Calculated properties

monolayer CuScP2Se6 in the CuInP2S6 structure, upward dipole, relaxed starting from a polar structure / r2SCAN+rVV10 (remark: not checked against measurements; another form is lower than the polar one) / minimum Sc–Se distance for 6-fold coordinated Sc: 2.67 Å / max d(Sc-Se) for CN(Sc) = 6: 2.78 Å / Cu–Se interatomic distance around Cu with 3 nearest neighbours: 2.37 Å